low-density a-InGaZnO₄ model with ρ = 5.24 g·cm⁻³, H atom (neighbours Zn at 1.74 Å (which has 4 O), In at 1.86 Å (4 O); nearest O at 2.71 and 2.72 Å) at an O vacancy holding one H (charge +1; as H on metal; the missing O was bonded to 1 In and 2 Zn; nearest metals Zn at 1.8 Å, In at 2.2 Å, Zn at 2.9 Å, Ga at 3.1 Å and Ga at 3.2 Å) by HSE06 on r2SCAN geometries (remark: such values missed their lab check, which had only other elements; a learned potential made the glass) => nuclear quadrupole coupling constant C_Q of ²H 0.053 MHz, electric field gradient asymmetry parameter 0.46